Computed values

* ordered In0.5Al0.5YN2 in P3m1, no. 156, ordered P3m1 structure with 20% unlike-atom pairs: PBEsol energy of formation -1.05 eV/atom
* WSSe in P3m1: rev-vdW-DF2 (remark: doubtful: it includes the strain energy of another functional's geometry) energy of formation -0.78 eV/atom
* Pd4GeSi in P-6: PBEsol energy of formation -0.67 eV/atom
* V8Al2C3N3 in P3m1: PBEsol (remark: doubtful: it includes the strain energy of another functional's geometry) energy of formation -0.92 eV/atom